TbFe4Al2 (P42/mnm) by PBE -> lattice parameter a 7.154 angstrom, c 4.043 angstrom
Cs3VF8 (P6_3mc) by PBE+U -> lattice parameter a 8.967 angstrom, c 7.064 angstrom
In5Ga2PAs6 (R3m), -1.5% biaxial strain in the (0001) plane by PBEsol -> lattice parameter a 4.137 angstrom, c 72.80 angstrom, volumetric mass density 5.512 g/cm3, average nearest-neighbor distance 2.532 angstrom, shortest As–neighbor distance in the first coordination shell 2.449 angstrom, maximum first-shell bond length around arsenic 2.634 angstrom
Lu6Mn15Fe8 (Fm-3m) by PBE -> lattice parameter a 11.76 angstrom
MgPb2S2Se (Imm2) by PBEsol -> lattice parameter a 3.999 angstrom, b lattice parameter 5.873 angstrom, c 12.30 angstrom, volumetric mass density 6.686 g/cm3, average nearest-neighbor distance 2.749 angstrom, shortest Mg–neighbor distance in the first coordination shell 2.607 angstrom
zinc germanium nitride (R3m) by PBEsol -> lattice parameter a 3.183 angstrom, c 15.76 angstrom, volumetric mass density 5.982 g/cm3, average nearest-neighbor distance 1.873 angstrom, maximum first-shell bond length around nitrogen 2.080 angstrom
Li5F3Cl2 (R-3m), at 3 GPa by r²SCAN -> lattice parameter a 3.146 angstrom, c 37.47 angstrom, volumetric mass density 2.522 g/cm3, average nearest-neighbor distance 2.158 angstrom
Ga6SbPTe4 (C2/m) by PBE -> lattice parameter a 13.67 angstrom, b lattice parameter 4.052 angstrom, c 11.48 angstrom, volumetric mass density 6.204 g/cm3, average nearest-neighbor distance 2.773 angstrom, interaxial angle β in the conventional cell 114.5 deg
CdMnTe2 (P-3m1) by PBE (remark: not the ground state) -> lattice parameter a 4.241 angstrom, c 6.890 angstrom, volumetric mass density 6.538 g/cm3, average nearest-neighbor distance 2.958 angstrom
Hf4ZrCN4 (R3m), -1% biaxial strain in the (0001) plane by PBE -> lattice parameter a 3.202 angstrom, c 39.88 angstrom, volumetric mass density 12.29 g/cm3, average nearest-neighbor distance 2.264 angstrom, shortest N–neighbor distance in the first coordination shell 2.242 angstrom, maximum first-shell bond length around nitrogen 2.309 angstrom
GaInNAs (R3m), at 1 GPa by rVV10 -> lattice parameter a 3.153 angstrom, c 26.36 angstrom, volumetric mass density 6.005 g/cm3, average nearest-neighbor distance 2.177 angstrom, shortest Ga–neighbor distance in the first coordination shell 1.940 angstrom, maximum first-shell bond length around gallium 1.940 angstrom
RbCdCoF6 (Imma) by PBE+U -> lattice parameter a 7.575 angstrom, b lattice parameter 7.593 angstrom, c 10.23 angstrom